Calculated properties

| formula | case | functional | remark | net Mo loading per cycle at T = 100 °C [atoms/nm²] |
|---|---|---|---|---|
| thermal ALD of Mo on Mo(321) from Mo(N(CH3)2)4, then B2H6 | doses: 10 Pa for 2 s then 100 Pa for 10 s, with 5 s purges | a mean-field microkinetic model on optB88-vdW//rev-vdW-DF2 (worse than guessing on published processes) | this model missed its lab check; every site acts as a step edge in the model; the model has no sink for the precursor's carbon, so any that stays limits growth; saturation is unsure, as dense layers rebuild the surface; no growth of Mo, with solid BN favoured; that may be false, as this functional puts deposition too far uphill | 0.00 |